transition-state theory on r²SCAN+rVV10 predicts that the reaction O-H* + SiH3Cl → O-SiH2Cl* + H2 on a-SiO2 with an OH site density of 4.1 sites/nm² (1.45 nm² supercell, gas pressure 10 Pa) (remark: this method missed its lab check on sticking probabilities; one patch of a glass that a learned potential made; the slab has a lower form; with estimated vibrations) has a lg(r_net / s⁻¹) per site, competing pathways excluded, T = 150 °C of -7.4, a lg(r_net / s⁻¹) per site, competing pathways excluded, T = 250 °C of -5.9, a lg(r_net / s⁻¹) per site, competing pathways excluded, T = 350 °C of -4.8 and a lg(r_net / s⁻¹) per site, competing pathways excluded, T = 450 °C of -4.0.